Computed values

Task: estimate the DFT (r2SCAN) result for a (0001)-oriented surface of Zr₅CoSb₃ (space group P6₃/mcm).
Answer: E_surf 1.3 J m⁻²

Q: What does DFT (r2SCAN) give for the (111) surface of La2Pt4Ga3 (space group Cmce)?
A: The E_surf is 1.2 J m⁻².

Q: What does r2SCAN+rVV10 give for a (010)-oriented surface of MgCd₂S₃ (space group Cmc2₁)?
A: The E_surf is 0.6 J m⁻².

Task: estimate the DFT (r2SCAN) result for a (110)-oriented surface of CuAu-ordered In₀.₅Ga₀.₅Sb.
Answer: E_surf 0.6 J m⁻²